HfSSe in P3m1, sheet, 5 layers; PBE+D3(BJ); E_vac − E_VBM 5.69 eV